Computed values

r2SCAN meta-GGA run on CaMgTe₂ in R3̄m finished: magnetization M = 0.00 μB per atom
r2SCAN meta-GGA run on Ta2Pd in P4/nmm finished: magnetization M = 0.00 μB per atom